DFT results

Calculations on an isolated slab with 8 metal-atom layers built from bulk P42/nmc Hf₀.₅Zr₀.₅O₂ in the (100) orientation (3.6 x 3.6 x 5.2 Å reference cell for hkl, interleaved Hf and Zr planes, top and bottom surfaces each with 1 H₂O adsorbed per 37 Å² cell) with one-shot HSE06 on r2SCAN+rVV10 orbitals and geometries (remark: not checked against measurements; it may have no barrier to the lower form; sensitive to the arrangement of H; only metastable; the k-mesh can miss a band edge) yield an electron affinity (from the bulk band edge, face with the higher vacuum level) of 2.57 eV and an electron affinity (from the bulk band edge, face with the lower vacuum level) of 1.53 eV.
Calculations on a free-standing (100) film of 6 cation layers cut from polar orthorhombic (Pca21) ZrO2 (polar axis c, with 1 × (O replaced by 2 F) on each face per 26 Å² cell) with r2SCAN+rVV10 (remark: not checked against measurements; the k-mesh can miss a band edge) yield an electron affinity (from the bulk band edge, mean of both faces) of 3.80 eV.
Calculations on a free-standing (101) slab of polar orthorhombic (Pca21) HfO₂ with 8 cation layers (polar axis: c, adsorbed HCl: 1 per face, cell area: 36 Å²) with r2SCAN+rVV10 (remark: not checked against measurements; it may have no barrier to the lower form; sensitive to the arrangement of H; only metastable; the k-mesh can miss a band edge) yield an electron affinity (from the bulk band edge, polarization's positive face) of 2.12 eV and an electron affinity (from the bulk band edge, polarization's negative face) of 4.43 eV.